Simulation summary

Formula, Space group, Case, observed, Theory, E_surf [J/m^2]
ZnTe, F-43m, "(110) surface, 10.9 Å film", "surface energy = 0.56 J/m² ((110) face, fracture energy, fracture experiments)", PBE+D3(BJ), 0.47
Ti4CoAlN2, P-6m2, "(11-20) surface, 4.4 Å film", -, PET-OMat-S (machine-learned potential), 2.17
HfPtGe2, Pmn21, "(100) surface, 3.8 Å film", -, PET-MAD-S 1.6 (machine-learned potential), 1.22
monoclinic CoFe4, "C2/m, monoclinic", "(100) surface plane, slab thickness = 10.4 Å", -, EAM (force field), 1.65